According to r2SCAN meta-GGA, a He interstitial (He<sub>i</sub>) in Sc<sub>5</sub>Pd<sub>4</sub>Pt<sub>5</sub>ZnSn<sub>4</sub> (R3m) has a ΔM<sub>tot</sub> of the cell on adding one He atom of 0.00 μB.
At the r2SCAN meta-GGA level, a He interstitial (He<sub>i</sub>) in CsPd<sub>2</sub>Pt<sub>4</sub>Si<sub>4</sub> (I4/mmm) shows a ΔM<sub>tot</sub> of the cell on adding one He atom of 0.00 μB.
According to r2SCAN meta-GGA, interstitial He in ScCu4Au (F-43m) has a ΔM<sub>tot</sub> of the cell on adding one He atom of 0.00 μB.
According to r2SCAN meta-GGA, a He interstitial (He<sub>i</sub>) in Ba<sub>3</sub>SrRu<sub>2</sub>O<sub>9</sub> (P6<sub>3</sub>/mmc) has a ΔM<sub>tot</sub> of the cell on adding one He atom of 0.00 μB.